Within r2SCAN, ordered K$_{0.25}$Li$_{1.75}$O (space group P$\bar{4}$3m) (remark: doubtful: the cell and its end members may not have kept one structure) is found to have a mixing energy relative to Li$_{2}$O and K$_{2}$O in the Fm$\bar{3}$m structure of 229.8 meV/atom.